Simulation summary

trigonal Ga₃Ge₂O₁₄SbSr₃ [P321] was studied in GW (G0W0 from r2SCAN), where its calculated minimum direct band gap equals 6.02 eV, its Z(VBM) equals 0.78, its Z_CBM equals 0.84, its calculated E_g (with SOC) equals 5.94 eV and its calculated minimum direct band gap with spin-orbit coupling equals 6.03 eV.

Ni3Au2Al2 [R-3m] was studied in r2SCAN meta-GGA, where its intensity reflection coefficient at 450 nm equals 40 %, its intensity reflection coefficient at 550 nm equals 55 %, its intensity reflection coefficient at 633 nm equals 60 % and its intensity reflection coefficient at 650 nm equals 61 %.

Within r2SCAN+rVV10, zircosulfate (Zr(SO₄)₂·4H₂O) is found to have an in-plane effective electron mass m*_e,∥ of 4.7 m₀, a density-of-states mass of conduction electrons of 8.5 m₀, a N_c at 300 K of 6.3e+20 cm⁻³, an energy distance from the lowest conduction band to the next of 0.00 eV, a m_h* of 6.5 m₀ and an in-plane effective mass of holes of 7.0 m₀.

Within r2SCAN meta-GGA, PdZn2 [Cmm2] is found to have a plasma energy ħω_p of 3.58 eV, a Fermi velocity v_F (rms) of 6.16 ×10⁵ m/s, a resistivity–mean free path product (ρλ) of 25.8 ×10⁻¹⁶ Ω m², a smallest intraband plasma frequency of 2.81 eV, a maximum plasma energy ħω_p of 4.18 eV and a ρ_0λ along the best axis of 19.9 ×10⁻¹⁶ Ω m².

Within r2SCAN meta-GGA, monoclinic Ca₂S₆Y₃ [C2/m] is found to have a volume of 24 Å^3/atom.

monoclinic Ag₇Mg₂Sn₂ [C2/m] was studied in r2SCAN meta-GGA, where its average atomic basin volume of magnesium from Bader analysis equals 7.0 Å³, its average atomic basin volume of silver from Bader analysis equals 21.7 Å³ and its average atomic basin volume of tin from Bader analysis equals 24.5 Å³.

tetragonal AlCa₂Ge₃Zn₄ [P4̄m2] was studied in r2SCAN meta-GGA (remark: metallic, and in good metals electrons carry most of the heat), where its ratio of bulk to shear moduli (K/G) equals 1.95, its P-wave velocity V_P equals 4.76 km/s, its transverse wave speed c_T equals 2.63 km/s, its average sound velocity equals 2.93 km/s, its Debye temperature equals 327 K and its minimum lattice thermal conductivity equals 0.79 W/m-K.

Within r2SCAN meta-GGA, SrAm2(PO4)2 [R-3m] is found to have a ΔE_hull of 26 meV per atom, an atomisation energy per atom of 5.75 eV/atom, a mass per unit volume of 7.53 g/cc and a ΔH_f (incl. SOC) of -2.957 eV/atom.

Tc3Ru [P63/mmc] was studied in r2SCAN meta-GGA, where its density of electronic states at ε_F equals 0.89 per eV per atom.

monoclinic BiP (bismuth phosphide) [C2/m] was studied in r2SCAN+rVV10, where its stiffness coefficient c44 equals 8.7 GPa, its stiffness coefficient c55 equals 9.2 GPa, its stiffness coefficient c66 equals 5.2 GPa, its stiffness coefficient c15 equals -2.6 GPa, its stiffness coefficient c25 equals -0.1 GPa and its stiffness coefficient c35 equals -9.9 GPa.

Within r2SCAN meta-GGA, Ca2In6Ga [Cmmm] is found to have a mean Bader charge on calcium atoms of 1.30 e, a mean Bader charge on indium atoms of -0.43 e and a mean Bader charge on gallium atoms of 0.00 e.

TlCuMnBr6 [P312] was studied in HSE06 hybrid DFT, where its maximum absolute local magnetic moment on Mn (atomic-sphere integration) equals 4.52 μB and its maximum absolute local magnetic moment on Cu (atomic-sphere integration) equals 0.11 μB.